DFT results

harmonic transition-state theory on rev-vdW-DF2 predicts that the reaction CH2C* + O* → CHC* + OH* on Rh(111) (remark: this method missed its lab check on barriers) has a log10 of the forward rate constant in s⁻¹ (200 °C, per site at unit coverages) of -1.7, a log10 of the forward rate constant in s⁻¹ (300 °C, per site at unit coverages) of 0.9, a log10 of the forward rate constant in s⁻¹ (400 °C, per site at unit coverages) of 2.8 and a log10 of the backward rate constant in s⁻¹ (300 °C, per site at unit coverages) of 5.4.
harmonic transition-state theory on rev-vdW-DF2 gives the reaction CH2CH* → CH2* + CH* on Si-terminated tetragonal MoSi2(112) (remark: this method missed its lab check on barriers; the surface itself rearranges) a log10 of the forward rate constant in s⁻¹ (200 °C) of 5.3, a log10 of the forward rate constant in s⁻¹ (300 °C) of 6.4, a log10 of the forward rate constant in s⁻¹ (400 °C) of 7.1 and a log10 of the backward rate constant in s⁻¹ (300 °C, per site at unit coverages) of 4.2.